{"formula": "(2×2) reconstruction of clean GaAs(111)A", "case": "reaction PH3(g) → PH2* + H* (dissociative adsorption; PH2 goes to the Ga atom and H to the As atom) at two bonded surface atoms (bare Ga and bare As), 1.66 nm² cell", "xc": "r²SCAN+rVV10", "length of the newly formed P-Ga bond in the product [Å]": 2.34, "length of the newly formed H-As bond in the product [Å]": 1.51}